Calculations on a free-standing (111) slab of cubic (Fm-3m) ZrO2 with 5 cation layers (+3% biaxial lattice strain, bare, symmetry enforced) with r2SCAN+rVV10 (remark: not checked against measurements; keeps its phase only while its symmetry is held; the k-mesh can miss a band edge) yield an electron affinity measured from the bulk E_C to the mean of the two surface vacuum levels of 3.10 eV.